First-principles data

BaGa4Te7 (Pmn21, no. 31); r²SCAN+rVV10; mean Bader basin volume (Ba): 32.4 Å³; mean Bader basin volume (Ga): 17.5 Å³; mean Bader basin volume (Te): 41.6 Å³
PuIr6Si4 (P-6m2); r2SCAN meta-GGA; mean Bader basin volume (Pu): 18.1 Å³; mean Bader basin volume (Ir): 18.1 Å³; mean Bader basin volume (Si): 8.9 Å³
LaCuGa2 (Cmmm, no. 65); r2SCAN meta-GGA; mean Bader basin volume (La): 22.9 Å³; mean Bader basin volume (Cu): 16.4 Å³; mean Bader basin volume (Ga): 21.1 Å³
MgPd6Cu5 (Immm, no. 71); r2SCAN meta-GGA; mean Bader basin volume (Mg): 5.1 Å³; mean Bader basin volume (Pd): 16.8 Å³; mean Bader basin volume (Cu): 11.3 Å³
YNiRuGe2 (I-4m2, no. 119); r2SCAN meta-GGA; mean Bader basin volume (Y): 15.3 Å³; mean Bader basin volume (Ni): 13.7 Å³; mean Bader basin volume (Ru): 18.8 Å³; mean Bader basin volume (Ge): 17.8 Å³
Ti3VGa2 (P-3m1, no. 164); r2SCAN meta-GGA; mean Bader basin volume (Ti): 11.9 Å³; mean Bader basin volume (V): 14.9 Å³; mean Bader basin volume (Ga): 21.2 Å³
SrAl (P63/mmc, no. 194); r²SCAN+rVV10; mean Bader basin volume (Sr): 39.2 Å³; mean Bader basin volume (Al): 34.4 Å³
Cu3Co9O16 (Cm); r²SCAN+U; mean Bader basin volume (Cu): 9.6 Å³; mean Bader basin volume (Co): 7.9 Å³; mean Bader basin volume (O): 10.3 Å³
SrCa8As6 (R-3, no. 148); r²SCAN+rVV10; mean Bader basin volume (Sr): 20.5 Å³; mean Bader basin volume (Ca): 15.7 Å³; mean Bader basin volume (As): 47.6 Å³
Ta4WRh (P4/mmm, no. 123); r2SCAN meta-GGA; mean Bader basin volume (Ta): 15.9 Å³; mean Bader basin volume (W): 18.8 Å³; mean Bader basin volume (Rh): 19.0 Å³
FrMgAlF6 (Imma, no. 74); r2SCAN meta-GGA; mean Bader basin volume (Fr): 37.8 Å³; mean Bader basin volume (Mg): 4.5 Å³; mean Bader basin volume (Al): 3.0 Å³; mean Bader basin volume (F): 13.9 Å³
AgIn12Sn6 (R-3); r2SCAN meta-GGA; mean Bader basin volume (Ag): 21.8 Å³; mean Bader basin volume (In): 26.0 Å³; mean Bader basin volume (Sn): 28.1 Å³
Ca4RhAu (P4/mmm); r2SCAN meta-GGA; mean Bader basin volume (Ca): 17.2 Å³; mean Bader basin volume (Rh): 51.3 Å³; mean Bader basin volume (Au): 52.5 Å³
Rh12Si5 (I4/m); r2SCAN meta-GGA; mean Bader basin volume (Rh): 15.3 Å³; mean Bader basin volume (Si): 9.3 Å³
Rb3NaCd2F9 (P-3m1, no. 164); r2SCAN meta-GGA; mean Bader basin volume (Rb): 25.1 Å³; mean Bader basin volume (Na): 7.5 Å³; mean Bader basin volume (Cd): 12.9 Å³; mean Bader basin volume (F): 15.6 Å³
BaBi2O4 (R-3m, no. 166); r²SCAN+rVV10; mean Bader basin volume (Ba): 23.9 Å³; mean Bader basin volume (Bi): 24.9 Å³; mean Bader basin volume (O): 17.0 Å³